| formula | case | method | remark | initial-state Ga 1s core-level binding energy shift relative to the Ga average in the defect-free film [eV] | initial-state Ga 1s core-level binding energy shift relative to the same atom in the defect-free structure [eV] |
|---|---|---|---|---|---|
| a-InGaZnO (In:Ga:Zn = 1:4:1) | Ga atom (bonded to 5 O; to 4 O without the defect; 3.55 Å from the defect) at interstitial H (charge -1; as a hydroxyl; nearest metals Ga at 2.4 Å, Ga at 2.5 Å, Ga at 2.6 Å, Ga at 3.0 Å and In at 3.1 Å) | r²SCAN | not checked against measurements; a learned potential made the glass; metals trap two of the electrons, and in HSE06 such forms are almost never as stable as charge +1; without the cell's charged background, about 0.2 eV higher per unit of positive charge; with the core hole its sign may differ | -0.17 | -0.02 |
| non-crystalline Ga-Zn oxide of metal composition Ga:Zn = 2:1 | Ga atom (bonded to 4 O; 3.73 Å from the defect) at an O vacancy holding two H (charge 0; as two H on metals; the missing O was bonded to 2 Ga and 2 Zn; nearest metals Ga at 2.2 Å, Ga at 2.4 Å, Zn at 2.5 Å, Zn at 2.6 Å and Ga at 3.6 Å) | r²SCAN | not checked against measurements; a learned potential made the glass; with the core hole its sign may differ | -0.03 | -0.45 |